Within mBEEF, the neutral Zn vacancy in HfIr2Zn [Fm-3m, No. 225] (vs. pure elements, 32 atoms/cell) (remark: doubtful: it includes the strain energy of another functional's geometry) is found to have a defect formation energy of 2.69 eV.

Within MACE-MPA-0 (machine-learned potential), neutral antisite Cu on the Au sublattice in AgCu4AuSn2 [Amm2, No. 38] (vs. pure elements, 32 atoms/cell) is found to have a defect formation energy of 0.21 eV.

Within r2SCAN meta-GGA, the neutral Zr vacancy in Zr2InAl [P4/mmm, No. 123] (vs. pure elements, 32 atoms/cell) is found to have a defect formation energy of 1.93 eV.

Within r2SCAN meta-GGA, the neutral Te self-interstitial in Y10Sn3Te3 [P-62m, No. 189] (vs. pure elements, 32 atoms/cell) is found to have a defect formation energy of -2.37 eV.

Neutral antisite Se on the Cu sublattice (site 2 of 3) in Cu6MnWSe8 [P-4m2, No. 115] (vs. pure elements, 32 atoms/cell) was studied in DFT (PBEsol), where its defect formation energy equals 1.58 eV.

Within MACE-MPA-0 (machine-learned potential), neutral O at an interstitial site in rock salt TaC [Fm-3m, No. 225] (in the carbon-rich limit, using a cell of 32 atoms) is found to have a defect formation energy of 2.45 eV.

The neutral O vacancy (site 1 of 3) in NiSiO3 [C2/c, No. 15] (vs. pure elements, 40 atoms/cell) was studied in r2SCAN meta-GGA (remark: doubtful: the run may have ended in a false, metastable or unconverged electronic or spin state), where its defect formation energy equals 5.57 eV.

The neutral Zn self-interstitial in Zn3Al2Sn3N8 [Pm, No. 6] (vs. pure elements, 32 atoms/cell) was studied in r2SCAN meta-GGA, where its defect formation energy equals 0.86 eV.

Within r2SCAN meta-GGA, a neutral Zn vacancy (site 1 of 7) in MgZn7S5Se3 [Cm] (32-atom cell, from the pure elements) is found to have a defect formation energy of 4.05 eV.

Neutral antisite Ni on the P sublattice in HfNiP [Pnma, No. 62] (vs. pure elements, 24 atoms/cell) was studied in PET-OMat-S (machine-learned potential), where its defect formation energy equals 1.79 eV.

Within MACE-MPA-0 (machine-learned potential), the neutral In vacancy in Nb4InGaC2 [P-6m2, No. 187] (vs. pure elements, 32 atoms/cell) is found to have a defect formation energy of 1.77 eV.

Within vdW-DF-C09, neutral antisite Ga on the As sublattice (next to 3 Ga and 1 In) in In2Ga2P3As [Pm, No. 6] (vs. pure elements, 32 atoms/cell) (remark: doubtful: it includes the strain energy of another functional's geometry) is found to have a defect formation energy of 1.75 eV.

Within DFT-LDA, neutral antisite Sc on the Ir sublattice in Sc3Ir2In3 [P-62m, No. 189] (vs. pure elements, 24 atoms/cell) (remark: doubtful: it includes the strain energy of another functional's geometry) is found to have a defect formation energy of 1.35 eV.

Within r²SCAN+rVV10, the neutral Rb vacancy (4-fold site) in Rb3NiO2 [P41212, No. 92] (vs. pure elements, 24 atoms/cell) is found to have a defect formation energy of 0.73 eV.

Within HSE06 hybrid DFT, the neutral In vacancy in Pt5In [C2/m, No. 12] (in the indium-rich limit, using a cell of 36 atoms) (remark: doubtful: it includes the strain energy of another functional's geometry) is found to have a defect formation energy of 3.36 eV.

The neutral Ag vacancy (site 1 of 2) in AuAg4Al [Cmmm, No. 65] (vs. pure elements, 36 atoms/cell) was studied in PET-OMat-S (machine-learned potential), where its defect formation energy equals 0.62 eV.

Within DFT (PBEsol), the neutral Sb vacancy in Rh4Sn3Sb [Pm, No. 6] (vs. pure elements, 32 atoms/cell) is found to have a defect formation energy of 3.94 eV.

Neutral Ar at an interstitial site in LiAgCl2 [P-4m2, No. 115] (vs. pure elements, 32 atoms/cell) was studied in DFT (PBEsol), where its defect formation energy equals 1.18 eV.

Within DFT (PBEsol), the neutral Sr vacancy (site 2 of 2) in Sr8AuP5 [I-4, No. 82] (vs. pure elements, 28 atoms/cell) is found to have a defect formation energy of 3.27 eV.

Within r2SCAN meta-GGA, the neutral In vacancy (site 1 of 2) in In3Ga2AlSb6 [P2, No. 3] (vs. pure elements, 24 atoms/cell) is found to have a defect formation energy of 2.66 eV.

Neutral antisite In on the Te sublattice in Pd7InBi2Te2 [I4/mmm, No. 139] (vs. pure elements, 24 atoms/cell) was studied in PET-OMAD-S (machine-learned potential), where its defect formation energy equals -0.04 eV.

Within PET-OMat-S (machine-learned potential), a neutral H vacancy (site 4 of 4) in ZnN2H4Te [P21] (32-atom cell, from the pure elements) is found to have a defect formation energy of 1.77 eV.

Neutral N at an interstitial site in PdCu4Sb [F-43m, No. 216] (vs. pure elements, 24 atoms/cell) was studied in r2SCAN meta-GGA, where its defect formation energy equals 1.89 eV.

Within DFT (PBEsol), neutral antisite In on the Sb sublattice in In2AsSb [Pmc21, No. 26] (vs. pure elements, 32 atoms/cell) is found to have a defect formation energy of 1.41 eV.

The neutral Sn vacancy in Pd2CuSn [P4/mmm, No. 123] (vs. pure elements, 32 atoms/cell) was studied in HSE06 hybrid DFT (remark: doubtful: it includes the strain energy of another functional's geometry), where its defect formation energy equals 1.74 eV.

Within SevenNet-l3i5 (machine-learned potential), the neutral Pt vacancy in Ir3PtGe4 [Pm, No. 6] (vs. pure elements, 32 atoms/cell) is found to have a defect formation energy of 0.96 eV.

A neutral Ir vacancy (next to 10 Ir and 2 V) in VIr8 [I4/mmm] (27-atom cell, V-rich) was studied in r2SCAN meta-GGA, where its defect formation energy equals 2.19 eV.

Within PET-OMAD-S (machine-learned potential), neutral antisite Ga on the In sublattice in InGa2Te4 [I-4, No. 82] (vs. pure elements, 35 atoms/cell) is found to have a defect formation energy of 0.04 eV.

The neutral Mg self-interstitial in spinel MgSc2Se4 (vs. pure elements, 28 atoms/cell) was studied in rSCAN (remark: doubtful: it includes the strain energy of another functional's geometry), where its defect formation energy equals 0.95 eV.

The neutral Sb vacancy in In7As5Sb2 [Immm, No. 71] (vs. pure elements, 28 atoms/cell) was studied in MACE-MPA-0 (machine-learned potential), where its defect formation energy equals 0.13 eV.

Within r2SCAN meta-GGA, neutral antisite Ge on the Si sublattice (site 1 of 7) in Ge3Si7C2 [P3m1, No. 156] (vs. pure elements, 36 atoms/cell) is found to have a defect formation energy of 0.17 eV.

Within HSE06 hybrid DFT, a neutral Ru vacancy in Ca2RuIr3Si4 [P-4m2] (40-atom cell, from the pure elements) (remark: doubtful: it includes the strain energy of another functional's geometry) is found to have a defect formation energy of 2.22 eV.